Simulation summary

[r²SCAN] Au7P10I (P-31m): electronic permittivity = 14.0, ionic permittivity = 3.34, refractive index = 3.74, birefringence = 0.474, reflectance below the gap = 0.334, electronic polarisability = 72.8 Å³ per formula unit
[r²SCAN + spin-orbit coupling] ordered Sr0.5Ca0.5Te (R-3m): undoped Seebeck coefficient (900 K) = -267 μV/K
[r²SCAN + spin-orbit coupling] MgAgAs-type PdErSb, p-type carriers (remark: The undoped crystal's own electrons and holes change the coefficient by 10 μV/K or more up to 10¹⁸ per cm³ at 300 K, up to 10¹⁹ at 600 K and up to 10²⁰ at 900 K, and the second set's often at heavier doping and lower temperature too. Those values hang on the gap, and on giving electrons and holes the same relaxation time. In the DFT code and without spin-orbit coupling, HSE06 gives these bands a gap of 0.43 eV): highest power factor over relaxation time (300 K) = 4.6 ×10¹⁰ W/(m K² s), highest power factor over relaxation time (600 K) = 16 ×10¹⁰ W/(m K² s), highest power factor over relaxation time (900 K) = 32 ×10¹⁰ W/(m K² s)
[r²SCAN] Ba3Pt2ZrO9 (P63/mmc): vibrational free energy (50 K) = 57 meV/atom, vibrational free energy (100 K) = 54 meV/atom, vibrational free energy (200 K) = 41 meV/atom, vibrational free energy (298 K) = 20 meV/atom, vibrational free energy (600 K) = -83 meV/atom, vibrational free energy (1000 K) = -275 meV/atom